Calculated properties

Crystal	Symmetry	System	Method	Remark	Result
rhodium aluminide	Pm-3m	randomly distributed substitutional Ti on Al sites, Al-site fraction 6%, overall site fraction 2.8/100, no phonons, direction-averaged	r2SCAN + Kubo-Greenwood on PBEsol geometries	the extrapolation to zero broadening is over 20% unsure	residual electrical resistivity 39.6 μΩ cm; ratio of residual resistivity ρ0 to defect content 14 μΩ cm per % of sites
TiSi2	Fddd	randomly placed Mo atoms on Ti sites, 11.9 per 100 lattice sites, or 36% of the Ti sites, atoms at rest, averaged over directions	LDA + Kubo-Greenwood on PBEsol geometries	-	residual electrical resistivity 105 μΩ cm; ratio of residual resistivity ρ0 to defect content 8.8 μΩ cm per % of sites
a-Ta72Si18C10	-	simulated melt quench, clamped nuclei	LDA + Kubo-Greenwood on PBEsol geometries	the same calculation in r2SCAN missed its lab check on glasses; a learned potential made the glass	ρ0 168 μΩ cm
scandium trialuminide	Pm-3m	randomly distributed substitutional Ga on Al sites, Al-site fraction 8%, overall site fraction 5.8/100, no phonons, direction-averaged	r2SCAN + Kubo-Greenwood on PBEsol geometries	the extrapolation to zero broadening is over 20% unsure	residual electrical resistivity 1.4 μΩ cm; ratio of residual resistivity ρ0 to defect content 0.24 μΩ cm per % of sites
elemental ruthenium	P63/mmc	randomly distributed substitutional Ti on Ru sites, 3.1 defects per 100 lattice sites, static lattice, directionally averaged	PBEsol + Kubo-Greenwood	-	residual electrical resistivity 11.2 μΩ cm; ratio of residual resistivity ρ0 to defect content 3.6 μΩ cm per % of sites
a-Ti45B30N25	-	simulated melt quench, clamped nuclei	LDA + Kubo-Greenwood on PBEsol geometries	the same calculation in r2SCAN missed its lab check on glasses; some light atoms bonded to each other; a learned potential made the glass	ρ0 221 μΩ cm
nickel monoaluminide	Pm-3m	randomly distributed substitutional Pd on Ni sites, Ni-site fraction 12%, overall site fraction 6.1/100, no phonons, direction-averaged	r2SCAN + Kubo-Greenwood on PBEsol geometries	may be somewhat high, as the method gives the perfect crystal a resistivity too	residual electrical resistivity 1.8 μΩ cm; ratio of residual resistivity ρ0 to defect content 0.29 μΩ cm per % of sites
metallic rhodium	Fm-3m	randomly distributed substitutional Ag on Rh sites, 5.8 defects per 100 lattice sites, static lattice, directionally averaged	PBEsol + Kubo-Greenwood	-	residual electrical resistivity 12.9 μΩ cm; ratio of residual resistivity ρ0 to defect content 2.2 μΩ cm per % of sites
copper	Fm-3m	randomly distributed substitutional Pt on Cu sites, 2.9 defects per 100 lattice sites, static lattice, directionally averaged	LDA + Kubo-Greenwood on PBEsol geometries	spin-orbit coupling, which is left out, would probably raise it	residual electrical resistivity 4.2 μΩ cm; ratio of residual resistivity ρ0 to defect content 1.5 μΩ cm per % of sites
Cr3Si	Pm-3n	randomly placed Si atoms on Cr sites, 6.2 per 100 lattice sites, or 8% of the Cr sites, begun with parallel moments, atoms at rest, averaged over directions, two spin channels in parallel	LDA + Kubo-Greenwood on PBEsol geometries	spin mixing could raise it	residual electrical resistivity 74.6 μΩ cm; ratio of residual resistivity ρ0 to defect content 12 μΩ cm per % of sites
a-Ti48W12N40	-	simulated melt quench, clamped nuclei	LDA + Kubo-Greenwood on PBEsol geometries	the same calculation in r2SCAN missed its lab check on glasses; a learned potential made the glass	ρ0 213 μΩ cm
elemental tantalum	Im-3m	randomly distributed substitutional Ge on Ta sites, 3.0 defects per 100 lattice sites, static lattice, directionally averaged	r2SCAN + Kubo-Greenwood on PBEsol geometries	-	residual electrical resistivity 17.0 μΩ cm; ratio of residual resistivity ρ0 to defect content 5.7 μΩ cm per % of sites
CuAl2	I4/mcm	randomly placed Nb atoms on Al sites, 11.9 per 100 lattice sites, or 18% of the Al sites, atoms at rest, averaged over directions	r2SCAN + Kubo-Greenwood on PBEsol geometries	-	residual electrical resistivity 126 μΩ cm; ratio of residual resistivity ρ0 to defect content 11 μΩ cm per % of sites
a-Mo54Si36N10	-	simulated melt quench, clamped nuclei	LDA + Kubo-Greenwood on PBEsol geometries	the same calculation in r2SCAN missed its lab check on glasses; quenched so fast that a real film may be bonded otherwise; a learned potential made the glass	ρ0 175 μΩ cm
a-Ti36Si24O40	-	simulated melt quench, clamped nuclei	LDA + Kubo-Greenwood on PBEsol geometries	the same calculation in r2SCAN missed its lab check on glasses; the true value may be far higher, owing to localization; glasses richer in Si come out far too low; its elements have begun to separate, so it may depend on the cell's size; a learned potential made the glass	ρ0 351 μΩ cm
titanium monosilicide	Pnma	randomly distributed substitutional F on Si sites, Si-site fraction 12%, overall site fraction 6.2/100, no phonons, direction-averaged	r2SCAN + Kubo-Greenwood on PBEsol geometries	may be somewhat high, as the method gives the perfect crystal a resistivity too; the host has few or slow carriers, so it may be off severalfold; many defects may have changed form on relaxing	residual electrical resistivity 196 μΩ cm; ratio of residual resistivity ρ0 to defect content 31 μΩ cm per % of sites